DFT results

δ-Pd$_2$Al$_3$(11$\bar{2}$0) slab, 4.2-Å-thick slab; optB88-vdW; workfunction: 4.64 eV
FeCo$_2$Ni(11$\bar{2}$0) slab in R3m, 7.4-Å-thick slab; BEEF-vdW (remark: doubtful: it includes the strain energy of another functional's geometry); surface energy: 2.36 J m⁻²
LaAu$_5$ in P6/mmm, La-site Ba (Ba$_{La}$), 1/6 substitution; GGA-PBEsol; density of states within about 0.4 eV of the Fermi energy: 0.509 states/eV per atom
V2In in I4/mmm; LDA; density of states within about 0.2 eV of the Fermi energy: 0.743 states/eV per atom; mean carrier speed at the Fermi energy: 3.325 10⁵ m/s
Zr$_4$CoNiPt$_2$ in Pm; r²SCAN; mean atomic volume: 17.8 Å³/atom
hardystonite (Ca$_2$ZnSi$_2$O$_7$); r²SCAN; unit-cell parameter a: 7.824 angstrom; c: 4.999 angstrom; vs experiment: a = 7.87, c = 5.01 Å (melilite, 298 K, X-ray diffraction)
LaCrOSe$_2$(010) slab in C2/m, 3.9-Å-thick slab; r2SCAN+rVV10; magnetization M: 0.60 μB per atom
Sr3MgIn in C2/c, Cd substituting for In, 1 in 6; r²SCAN; density of states within about 0.4 eV of the Fermi energy: 0.716 states/eV per atom
MgGaAlSe$_2$Te$_2$ in P1, Se-site Bi (Bi$_{Se}$) (site 1 of 2), 1/10 substitution; GGA-PBEsol; substitution energy E$_{sub}$: 2.42 eV
K3BP2 in C2/c, (110) surface, 18.5 Å film; r2SCAN+D3(BJ); conduction band minimum below the vacuum level: 1.10 eV
SrScCuSeTe2 in Cmcm; HSE; mean atomic volume: 26.0 Å³/atom
MnNiS$_4$ in C2/m, two-dimensional crystal, 1-layer-thick film; MS-PBEl; conduction band minimum below the vacuum level: 5.58 eV